Task: estimate the rVV10 result for LaBr2 (space group R3m) (+1.2% biaxial strain in the (0001) plane) (remark: without LO-TO splitting).
Answer: highest zone-center phonon frequency 172 cm⁻¹

Q: What does DFT-PBEsol give for CaMg7 (space group P-6m2)?
A: The formation energy is 0.00 eV per atom.

Task: estimate the DFT-r2SCAN result for Ba3Sc4O9 (space group R-3).
Answer: theoretical band gap 4.11 eV

Task: estimate the WC result for NaAgCdGeSe4 (space group I-4).
Answer: mean electron effective mass 0.11 electron masses

Q: What does evGW0@r2SCAN give for BaSrSb2O4Cl2 (space group Amm2)?
A: The theoretical smallest direct gap is 4.918 eV.

Q: What does MACE-MPA-0 (machine-learned potential) give for WMoRh6 (space group P-6m2)?
A: The lowest optical phonon at the zone centre (negative if imaginary) is 103.6 cm⁻¹.

Q: What does DFT-r2SCAN give for MAX-phase V2CGe (+3.38% shear deformation between [1-100] and [11-20])?
A: The electron-phonon coupling constant λ is 0.455 and the electrons' mean free path at 300 K is 4.793 nm.

Q: What does DFT-r2SCAN give for Cs2H2SSe (space group Pm) (at the lattice parameters of Rb2H2SSe)?
A: The mean distance to the nearest neighbour is 1.995 Å and the mean distance from the Cs site to its 10 nearest neighbours is 3.428 Å.

Task: estimate the MS2 result for strontium metatantalate (space group P-31m).
Answer: formation energy -3.01 eV per atom

Task: estimate the optB86b-vdW result for TaTiW8 (space group P-1) (remark: doubtful: it includes the strain energy of another functional's geometry).
Answer: formation energy -0.07 eV per atom

Task: estimate the DFT-HSE06 result for Co7Ag (space group Fm-3m).
Answer: density of states within about 0.2 eV of the Fermi level 0.309 states/eV per atom, spin polarisation near the Fermi level -22.89 % and largest spin moment on one atom 2.186 μB

Task: estimate the DFT-r2SCAN result for Rb2NaRhI4Br2 (space group C2/m) (under 2 GPa pressure).
Answer: lattice constant a 12.96 Å, lattice constant b 7.617 Å, lattice constant c 6.857 Å, density 4.832 g/cm³, mean distance to the nearest neighbour 2.767 Å and shortest distance from Rb to its first shell of neighbours 3.320 Å

Task: estimate the SevenNet-0 (machine-learned potential) result for Fe4TiSi3 (space group P4/mmm).
Answer: shear modulus (Hill average) 80.01 GPa, Young's modulus (Hill average) 220.4 GPa, elastic constant C11 404.0 GPa, elastic constant C12 223.0 GPa, elastic constant C13 254.8 GPa and elastic constant C33 422.8 GPa

Task: estimate the DFT-r2SCAN result for BaZrSiO5 (space group C2/c).
Answer: highest zone-centre vibration of the computed cell 932.4 cm⁻¹

Q: What does DFT-PBEsol give for RbKHgP (space group P63mc)?
A: The density is 4.879 g/cm³, the mean distance to the nearest neighbour is 3.169 Å, the lattice constant a is 5.107 Å, the lattice constant c is 10.73 Å and the mean distance from the Hg site to its 3 nearest neighbours is 2.958 Å.

Task: estimate the DFT-PBEsol result for MgZn4SeTe4 (space group R3m) (under 2 GPa pressure) (remark: without LO-TO splitting).
Answer: highest zone-center phonon frequency 310 cm⁻¹

Q: What does DFT-r2SCAN give for PdZrF6 (space group R-3)?
A: The density of states within about 0.2 eV of the Fermi level is 0.910 states/eV per atom.

Q: What does r2SCAN+D3(BJ) give for Ti4S5Te3 (space group P3m1)?
A: The bulk modulus is 36 GPa.

Q: What does DFT-r2SCAN give for Ag2Al2TeSe3 (space group C2)?
A: The formation energy is -0.66 eV per atom.

Task: estimate the DFT-PBEsol result for Nb4B2SnS (space group P-6m2) (remark: without LO-TO splitting).
Answer: highest zone-center phonon frequency 662 cm⁻¹

Q: What does DFT-r2SCAN give for Ge6S2Te3Se (space group Cm) (remark: doubtful: it relaxed to a cell whose proportions differ from the given one's by over 8%)?
A: The transverse speed of sound in a polycrystal is 1.758 km/s and the elastic Debye temperature is 198.0 K.

Task: estimate the DFT-HSE06 result for NaSiH (space group P21/m).
Answer: theoretical smallest direct gap 1.046 eV

Q: What does DFT-PBEsol give for BAl6P6As (space group R3m)?
A: The theoretical band gap is 0.62 eV.

Q: What does DFT-PBEsol give for Ba2LuVO6 (space group Fm-3m)?
A: The formation energy is -3.06 eV per atom.